Crystal  Space group  Case  Method  Theoretical energy band gap [eV]
tetragonal Mn$_{2}$Hg$_{5}$ (100)  P4/mbm  4.9 Å thick  hybrid DFT (HSE06)  0.00
tetragonal Fe$_{5}$Co$_{3}$Pt$_{2}$ (101)  P4/mmm  10.8 Å thick  HISS  0.00